Calculated properties

At the MACE-MPA-0 (machine-learned potential) level, PtRuNi2Si4 in Pm shows an energy of formation of -0.6 eV per atom. At the PBE+U level, tetragonal Gd1 In7 Ni2 in I4/mmm, no. 139 shows an energy of formation of -0.3 eV per atom. At the PBEsol level, cubic Hf1 O6 Sr2 Zr1 in Fm-3m, no. 225 shows a volume of 14 Å³ per atom. At the WC level, tetragonal Ba2 O6 Sn1 Zr1 in P4/mmm, no. 123 (remark: doubtful) shows a hole mass (harmonic mean over directions) of 1.152 m_e. At the PW91 level, orthorhombic Ba3 O9 Ti2 Zr1 in Pmm2, no. 25 (at 2.5 GPa) (remark: doubtful) shows a hole mass (harmonic mean over directions) of 1.232 m_e. At the r²SCAN level, rhombohedral Ga1 O6 Tl1 Y2 in R3, no. 146 shows an energy of formation of -2.6 eV per atom. According to PBEsol, CuPt-type InGaAs2 (+2% (0001) biaxial strain, out-of-plane dimension fixed) has a mean distance to the nearest neighbour of 2.528 Å, a shortest distance from Ga to its first shell of neighbours of 2.465 Å and a longest distance from Ga to its first shell of neighbours of 2.559 Å. At the r²SCAN level, hexagonal Pd1 Se1 in P63/mmc, no. 194 (under uniaxial strain of +2% in the [0001] direction, other dimensions fixed) shows a mean distance to the nearest neighbour of 2.661 Å, a shortest distance from Pd to its first shell of neighbours of 2.661 Å and a longest distance from Pd to its first shell of neighbours of 2.954 Å. According to rev-vdW-DF2, orthorhombic Al1 B7 P8 in Pmm2, no. 25 (at 2 GPa) has a volume of 16 Å³ per atom. According to r²SCAN, orthorhombic Mo1 Si6 W2 in C222, no. 21 (+2.4% (100) biaxial strain, out-of-plane dimension fixed) (remark: without LO-TO splitting) has a top optical phonon of 389 cm⁻¹. According to r²SCAN, B3 MgO has an energy relative to the rocksalt structure of 153.6 meV/atom. At the RPBE level, orthorhombic Ge3 Mo2 Si5 Ta2 in Amm2, no. 38 (in the unit cell of V2Mo2Ge3Si5) shows a density of states within about 0.4 eV of the Fermi level of 0.268 states/eV per atom.